{"compound": "Ti-for-Ni substitution at the (101) twin boundary of MnP-structure NiSi", "system": "solute coverage 0.99 atoms/nm²", "method": "RPBE", "remark": "not checked against measurements; a lower structure may exist", "E_seg at the most stable site vs. the same site type in bulk NiSi (negative if bound) [eV]": -1.07}